Simulation summary

r²SCAN+rVV10 gives TiW(100) [bcc (100)] on MgO(100) a shortest interatomic distance across the interface of 2.10 angstrom and an interface dipole of 2.36 eV. r²SCAN+rVV10 predicts that I4/mcm TiSb2(110) on Pmc21 AlGaN2(100) [wurtzite (11-20)] (remark: this method failed a lab check: work of separation) has a work of interfacial separation of 1.68 J m⁻². r²SCAN+rVV10 with HSE06 band edges predicts that Pnma YF3(101) on Fm-3m CaF2(111) has a valence band offset of YF3 with respect to CaF2 of -0.73 eV and a conduction band offset of YF3 with respect to CaF2 of 0.10 eV. r²SCAN+rVV10 with HSE06 band edges gives a CoGe(001) contact on Cu3TaSe4(100) (remark: this method failed a lab check: a barrier's change between two metals on one substrate) an electron barrier height of 1.01 eV and a hole barrier height of 1.39 eV. r2SCAN predicts that Pt2Si on Si(110), with segregated Cl has an interfacial energy per unit area (γ_int) of 0.45 J m⁻². r²SCAN+rVV10 gives the interface between RuAl(110) and ZrO2-ended cubic perovskite-structured BaZrO3(001) (remark: this method failed a lab check: a work of adhesion's change between two substrates) a work of separation (WoS) of 1.58 J m⁻², a work of adhesion Wad (at most 2γ_metal) of 1.58 J m⁻² and a Young–Dupré contact angle of 115 °. r²SCAN+rVV10 gives Y2C(0001) on HoTl(111) a work of interfacial separation of 1.99 J m⁻², a shortest interatomic distance across the interface of 3.00 angstrom and a contact potential difference Φ(Y2C) − Φ(HoTl) of -0.08 eV. r²SCAN with HSE06's opening gives amorphous SiO2/largely crystalline HfO2 with a layer of Al-Lu oxide containing 50% Al and 50% Lu (remark: a learned potential made the glass) a calculated bandgap (slab calculation) of 4.948 eV.